[transition-state theory on rev-vdW-DF2//r2SCAN+rVV10] amorphous HfO2 with 6.7 OH per nm², trichloro(cyclopentadienyl)hafnium adsorbed on a full inhibitor layer of acetic acid (bound by AcOH + OH* → C2H3O2* + H2O; 6.7 per nm²), less one molecule per cell,, 1.19 nm² cell, gas at 10 Pa (remark: not checked against measurements; one patch of a glass that a learned potential made; with estimated vibrations): log10 of the equilibrium fractional coverage by the intact molecule at 250 °C, ignoring reactions = -5.1
[transition-state theory on rev-vdW-DF2//r2SCAN+rVV10] bare W(110), WF6 adsorbed on a full inhibitor layer of acetylacetone (enol) (bound by Hacac → C5H7O2* + ½ H2; 2.7 per nm²), less one molecule per cell,, 1.48 nm² cell, gas at 10 Pa (remark: not checked against measurements; with estimated vibrations): log10 of the equilibrium fractional coverage by the intact molecule at 400 °C, ignoring reactions = 0.0
[transition-state theory on optB88-vdW//r2SCAN+rVV10] amorphous SiO2 (4.1 OH per nm²) after chemisorption of cyclopentadienylcobalt dicarbonyl as O-Co(CO)2* at O-H* sites with release of CpH, H2 adsorbed, lateral cell area 1.45 nm², under 10 Pa of gas (remark: not checked against measurements; one patch of a glass that a learned potential made; the precursor's own reaction is doubtful; the slab has a lower form): log10 of the equilibrium fractional coverage by the intact molecule at 250 °C, ignoring reactions = -7.0
[transition-state theory on rev-vdW-DF2//r2SCAN+rVV10] clean (100)-oriented TiN surface, bis(acetylacetonato)dicarbonylruthenium adsorbed on a full inhibitor layer of bis(dimethylamino)dimethylsilane (bound by SiMe2(NMe2)2 → SiC4H12N* + C2H6N*; 1.1 per nm²), lateral cell area 1.78 nm², under 10 Pa of gas (remark: not checked against measurements; with estimated vibrations): log10 of the equilibrium fractional coverage by the intact molecule at 250 °C, ignoring reactions = -8.9